Simulation summary

Compound, Case, Functional, Remark, m_spin(coated FM slab) − m_spin(uncoated FM slab) [μB per molecule]
bare Ni(111), "ordered monolayer of the thiol C11H25NS (R-SH → RS* + ½ H2, R = 11-aminoundecyl), 4.81 molecules per nm², 1 per cell", r2SCAN+rVV10 on rev-vdW-DF2 geometries, not checked against measurements; uncertain by about 0.2 μB, -0.6